Calculated properties

zinc nitride ZnN₆ (C2, no. 5) by PET-OMat-S (machine-learned potential) => volume 15 Å³/atom
chalcopyrite SnZnSb₂, (110) plane strained biaxially by -0.75% by SevenNet-0+D3(BJ) (machine-learned potential) => lowest optical phonon at the zone centre (negative if imaginary) 33.04 cm⁻¹
calcium niobium boride CaNbB₄ (P6/mmm, no. 191) by WC => computed band gap 0.0 eV
Pt₄S₂Se₅Te (P3m1, no. 156), (0001) plane strained biaxially by +1% by r2SCAN+D3(BJ) => volume 21 Å³/atom
barium strontium iodide BaSr₂I₆ (R-3m, no. 166) by r2SCAN+rVV10 => mean electron mass 0.90 m_e
Cd₃PI₃ (Pm, no. 6) by DFT (PBEsol) => volume 35 Å³/atom
sodium praseodymium selenide NaPrSe₂ (R-3m, no. 166) by PBEsol+U => net moment 0.5 μB/atom
fluorite-type FeSi₂, +1% equibiaxial strain in (111), other strain components zero by HSE06 hybrid DFT => computed band gap 0.0 eV; vs observed: unstrained FeSi2 (β, Cmce): band gap 0.86 eV (77 K, indirect, optical measurements)
SnCdP₂ chalcopyrite, +4.5% shear deformation between [110] and [001] by HISS (remark: without LO-TO splitting) => top optical phonon 371 cm-1
La₂Cl₃I₃ (P-6, no. 174) by DFT-LDA => hole mass (harmonic mean over directions) 0.731 m_e
nickel telluride NiTe₅ (Cmmm, no. 65), P = 1.5 GPa by rVV10 => computed band gap 0.0 eV
half-Heusler IrZrAs by DFT (PBEsol) (remark: without LO-TO splitting) => top optical phonon 219 cm-1